DFT results

vacuum-separated HfO2 (001) slab containing 6 cation planes and constructed from the antipolar orthorhombic structure (space group Pbca), Miller indices based on a 10.0 × 5.2 × 5.0 Å unit cell, unpassivated, 2 Al_Hf + 1 V_O per 52 Å² cell, Al in the first subsurface cation layer; r2SCAN+rVV10 (remark: this method missed its lab check; includes a move of the O vacancy to the surface; the doped film is only metastable with the dopants in the middle); solute segregation energy E_segr from the film's mid-thickness (negative for favourable segregation): -0.930 eV per Al
C in Fd-3m, Co on C's site, charge -2, 3 unpaired electrons, no free-carrier scattering, 1e20 defects/cm³; PBEsol (partly with r2SCAN force constants) + T-matrix and Boltzmann transport (remark: the same calculation in r2SCAN missed its lab check on dopants that give free carriers; leaves out scattering by the defect's spin or reorientation; from a small supercell, whose images affect the defect strongly); mean phonon-defect scattering rate at 4 THz (force-constant perturbation only): 0.22 ns⁻¹; mean phonon-defect scattering rate at 6 THz (force-constant perturbation only): 1.2 ns⁻¹; mean phonon-defect scattering rate at 8 THz (force-constant perturbation only): 4.2 ns⁻¹; mean phonon-defect scattering rate at 12 THz (force-constant perturbation only): 53 ns⁻¹; mean phonon-defect scattering rate at 16 THz (force-constant perturbation only): 190 ns⁻¹; mean phonon-defect scattering rate at 24 THz (force-constant perturbation only): 97 ns⁻¹
amorphous mixed oxide of indium, gallium and zinc in the atomic proportions 1:4:1, O atom (of a hydroxyl; neighbours Ga at 1.85 Å (which has 5 O), Zn at 1.94 Å (4 O); H at 0.989 Å; 0.99 Å from the defect) at an O vacancy holding two H (charge +2; as one H on metal and a hydroxyl; the missing O was bonded to 3 Ga and 1 Zn; nearest metals Ga at 1.8 Å, Ga at 2.0 Å, Ga at 2.4 Å, Zn at 2.7 Å and Ga at 3.5 Å); LAK ΔSCF on r2SCAN geometries (remark: a learned potential made the glass; without the cell's charged background, about 0.2 eV higher per unit of positive charge); EB(O 1s) − ⟨EB(O 1s, defect-free film)⟩: 1.01 eV
monoclinic O2Zr in P21/c, Zn_Zr, μ_tot(q = 0) = 0 μB, μ_tot(q = -1) = 1 μB; HISS (remark: one charge is never the lowest (negative U)); mass-weighted atomic displacement between the relaxed 0 and -1 charge states: 4.49 amu^½ Å; largest shift in atomic position between the relaxed 0 and -1 charge states: 0.77 Å
OH-terminated m-HfO2(-111) (terminal OH: 2.3 nm⁻², bridging OH: 2.3 nm⁻²), Cl atom (bonded to S, and to Hf of the surface) of intact adsorbed SOCl2, θ = 0.76 nm⁻²; PBEsol ΔSCF on r2SCAN+rVV10 geometries (remark: not checked against measurements; partly dissociated, with a bond stretched by over 18%; at best metastable, as a reacted form is lower); ΔBE(Cl 2p3/2) vs. Cl bonded to S in SOCl2(g): -3.00 eV
hexagonal La2O3 in P-3m1, Ge on La's site next to N on O's site, charge +2, on the O site with 4 La at 2.37 to 2.45 Å, atom: Ge with 3 O at 1.79 to 1.81 Å and 1 N at 1.86 Å, part of the defect; HSE06 ΔSCF on r2SCAN geometries (remark: such values missed their lab check); ΔEB(Ge 2p) relative to Ge_La (q = +1): -0.21 eV
TiN(111) with a full NH adlayer extending the nitrogen sublattice, Zr atom (in Cl3Zr; bonded to 3 Cl, and to 3 N of the surface) of the adsorbed product of the step N-H* + ZrCl4 → N-ZrCl3* + HCl, θ = 1.08 nm⁻²; PBEsol ΔSCF on r2SCAN+rVV10 geometries (remark: not checked against measurements; an idealized termination; the product may have lower forms; less sure for a transition metal in a compound); XPS chemical shift of Zr 3d5/2 vs. Zr bonded to 4 Cl in ZrCl4(g) (adsorbate-free surface work function added): -5.62 eV
B1 MgO, O_i, μ_tot(q = -1) = 1 μB, μ_tot(q = -2) = 0 μB; HSE06 + one-dimensional multiphonon theory (remark: one charge is never the lowest (negative U); the carrier changes its orbital on the way; one vibration describes it poorly; such values missed their lab check badly, and real capture can be far faster); electron capture cross-section σn at 300 K via direct multiphonon emission, defect charge q = -1 before capture: 3.7e-21 cm²; electron capture cross-section σn at 150 K via direct multiphonon emission, defect charge q = -1 before capture: 1.6e-22 cm²; electron capture cross-section σn at 450 K via direct multiphonon emission, defect charge q = -1 before capture: 1.9e-20 cm²; direct multiphonon rate coefficient for electron capture at T = 300 K into the defect with initial charge q = -1: 7.2e-14 cm³/s; local Arrhenius activation energy of the electron-capture cross-section σn at about 300 K, trap charge -1 before capture: 0.11 eV
hydroxylated α-cristobalite SiO2(101) (single silanols, 4.9 OH/nm²), O atom (in C8H24N4O3Ta; bonded to 2 O) of the adsorbed product of the step O-Ta(NMe2)4* + O3 → O-Ta(NMe2)3(NMeCH2-OOOH)* (earlier: Ta(NMe2)5 binds at O-H and loses NMe2 as HNMe2), θ = 0.61 nm⁻²; r2SCAN on r2SCAN+rVV10 geometries (remark: the product may have lower forms); ground-state QTAIM charge of O: -0.06 e
Hf on W's site in amorphous W4N, mean over sites; RPBE on r2SCAN geometries (remark: not checked against measurements; a learned potential made the glass; some hops don't start from their lowest state; sites were chosen for an easy hop of the host's atom); vacancy exchange barrier with a neighboring W vacancy: 0.17 eV
a free-standing (111) film of 5 cation layers cut from non-polar orthorhombic (Pbcn) Hf0.5Zr0.5O2, indexed on a 4.9 × 5.7 × 5.2 Å cell, Hf and Zr in alternate planes, with 2 × (O replaced by NH) on each face per 48 Å² cell; r2SCAN+rVV10 (remark: not checked against measurements; it may have no barrier to the lower form; sensitive to the arrangement of H; only metastable); mean d(M–O_3c) on the higher-E_vac face: 2.13 Å; average Bader charge of O bonded to 3 cations at the surface with the higher vacuum level: -1.35 e
a-In-Zn-O (cation ratio In:Zn = 1:1), Zn atom (bonded to 5 O; to 4 O without the defect; 3.13 Å from the defect) at an O vacancy (charge 0; the missing O was bonded to 2 In and 2 Zn; nearest metals In at 1.4 Å, Zn at 1.7 Å, In at 2.6 Å, Zn at 2.7 Å and Zn at 3.0 Å); r2SCAN (remark: such values missed their lab check; a learned potential made the glass; it may ionize in a larger cell); nuclear quadrupole coupling constant C_Q of ⁶⁷Zn: -21.0 MHz; ηQ: 0.10
cristobalite-like GeSe2 in I-42d, Bi on Ge's site; HSE06 (remark: this method missed its lab check); most positive stable charge state: 1 e; lowest value of q among the stable charge states: -1 e
LiTaO3 in R3c, cleavage on the (10-11) plane, LiNbO3-type structure, a corrugated cut whose sides interlock by 0.60 Å, with O outermost on both sides; r2SCAN (remark: not checked against measurements; this cut was chosen for its relaxed work, and a flat one may break fewer bonds); peak tensile stress in unrelaxed cleavage: 35.4 GPa; crack opening at the maximum of the traction–separation curve: 0.6 Å
the reaction Al(N(CH3)2)(iPr-amd)* → Al(iPr-amd)* + N(CH3)2* on Al/Cu-terminated θ-CuAl2(101), iPr-amd: N,N'-diisopropylacetamidinate; RPBE//rev-vdW-DF2 (remark: this method puts whole depositions too far uphill); surface reaction energy ΔE, each adsorbate in its own cell: 0.21 eV
oxalic acid cleavage of the Ge-O bond in Ge(OH)3-OGe(OH)3, a cluster model of GeO2, in aqueous solution, 1 M etchant, 3 more waters treated explicitly, associative channel; r2SCAN-D4/SMD//B3LYP-D4 (remark: this method missed its lab check); ΔG‡ at 25 °C (maximum rise in G from the reactants or any prior minimum): 43.1 kJ/mol; log10 of the Eyring rate constant per bond (s⁻¹) at 25 °C and 1 M etchant: 5.2
3C-CSi in F-43m, Zn_Si, 3C polytype, charge -1, spin 1/2, about C3v symmetry, nucleus: C with 4 Si at 1.87 to 1.90 Å, 6.35 Å from the atom with the most spin, mean of 3 alike; HSE06; principal ¹³C hyperfine coupling constant of smallest magnitude: 2.41 MHz; ¹³C hyperfine principal value A2 (intermediate in magnitude): 2.47 MHz; principal ¹³C hyperfine coupling constant of largest magnitude: 6.20 MHz; core-polarization correction to the ¹³C Fermi-contact hyperfine coupling: -1.30 MHz
W(CO)6 adsorbed on bare InP(110), coverage 0.68 per nm², intact; r2SCAN+rVV10; deformation energy of the surface: 0.01 eV; adsorbate deformation energy: 0.02 eV; interaction energy between the distorted adsorbate and distorted surface: -0.69 eV; nonlocal dispersion component of E_ads: -0.37 eV
beta-N4Si3, O_i-Hf_Si, charge -1, spin 1/2, about C1 symmetry, nucleus: N with 2 Si at 1.70 to 1.78 Å and 1 Hf at 2.08 Å, 2.06 Å from the atom with the most spin; r2SCAN on HSE06 geometries (remark: this charge is never the stable one; in a test radical the isotropic part was over 25% off the all-electron value); isotropic part of the nitrogen-14 hyperfine tensor: 27.8 MHz; nitrogen-14 anisotropic hyperfine parameter (A∥ − a)/2: 26.2 MHz
hafnon (HfO4Si), Al_Si-Al_Si, lowest formation energy configuration for each q; r2SCAN (remark: the pair may not be bound; not checked against measurements); lowest eigenvalue of the elastic dipole tensor in charge state -2, with the Fermi level at the VBM (positive for lattice expansion): 12.4 eV; elastic dipole tensor, middle principal component, q = -2, EF at VBM, positive if the defect expands the lattice: 12.5 eV; largest elastic dipole eigenvalue at charge -2, Fermi energy at the valence-band maximum (positive if the lattice expands): 27.0 eV
GaP(110) at zero adsorbate coverage, etch step (*P)2(*PF)GaF → the surface without it + GaF(g) (GaF leaving; once the site has reacted with 1 F2), in-plane supercell area: 1.25 nm2; rev-vdW-DF2//r2SCAN+rVV10 (remark: not checked against measurements); overall reaction energy to the desorbed products: 2.31 eV; desorption energy of the product molecule: 0.85 eV
amorphous mixed oxide of indium, gallium and zinc in the atomic proportions 10:1:1, O atom (bonded to 2 In, 1 Ga and 1 Zn; 3.17 Å from the defect) at interstitial H (charge -1; as H on metal; nearest metals Zn at 1.9 Å, Ga at 2.0 Å, In at 2.1 Å, In at 3.1 Å and In at 3.1 Å); LAK on r2SCAN geometries (remark: such values missed their lab check; a learned potential made the glass; usually not the lowest form at this charge); ¹⁷O quadrupolar coupling constant C_Q: 3.92 MHz
post-reactive complex in the gas-phase abstraction reaction of O atoms with Al(C2H5)3 to give Al(CH3CH)(C2H5)2 and OH, spin multiplicity 3; PW6B95-D3(BJ)//ωB97X-D3(BJ) (remark: not checked against measurements); enthalpy at 298 K with respect to the infinitely separated reactants: -294.7 kJ/mol
a-In-Ga-O (cation ratio In:Ga = 2:1), O atom (bonded to 3 In and 1 Ga; to 2 In and 1 Ga without the defect; 3.21 Å from the defect) at an O vacancy (charge 0; the missing O was bonded to 2 In and 1 Ga; nearest metals Ga at 1.7 Å, In at 1.9 Å, In at 2.4 Å, In at 3.0 Å and Ga at 3.1 Å); HSE06 on r2SCAN geometries (remark: such values missed their lab check; a learned potential made the glass); ¹⁷O quadrupolar coupling constant C_Q: 3.35 MHz